Computed values

Q: What does r2SCAN-D4//ωB97X-D3(BJ) give for the gas-phase electron-impact dissociative ionization e + AlH₃(PH₃) → AlH₂(PH₃)⁺ + H + 2e (remark: not checked against measurements)?
A: The thermochemical threshold Eth(0 K) is 9.48 eV.

Task: estimate the harmonic transition-state theory on RPBE//rev-vdW-DF2 result for the reaction Si3H8* → SiH3SiH2SiH2* + H* on Si-terminated tetragonal MoSi2(112) precovered with 16.9 Si per nm² (1.24 nm² cell) (remark: the surface itself rearranges; the layer rearranges into a lower form than its reference; the layer has a lower arrangement that the search missed; counts from the reactant's rearranged layer).
Answer: log10 of the reverse rate constant in s⁻¹ at 300 °C, per site at unit coverages -4.0

Q: What does ωB97M-V//r2SCAN+rVV10 give for the reaction Hf* + pyridine(g) → Hf(py)* (py = pyridine) at a top Hf atom (originally bonded to 5 F and 1 O) on a-HfO₂ with 6.7 F/nm² (1.19 nm² cell) (remark: not checked against measurements; a state may be metastable; one patch of a glass that a learned potential made; the surface is metastable, as it has a lower form)?
A: The energy change on ligand uptake is -1.39 eV.

Task: estimate the r2SCAN on r2SCAN+rVV10 geometries result for one H2O molecule in hydrogenated amorphous silicon carbonitride (SiCN:H) with 39% H (modelled as Si36N22C28H54) (at one cell's bottleneck, centred 1.94 Å from the nearest atom of the undisturbed glass, closest contact H to H 1.90 Å) (remark: not checked against measurements; the glass is a bond-switching model; for the intact gas, which may also react with the glass).
Answer: activation energy of permeability (peak of the lowest-barrier path across the glass, gas-phase reference) 0.17 eV and energy barrier for diffusion along the easiest path through the glass (highest point minus lowest-energy site) 0.65 eV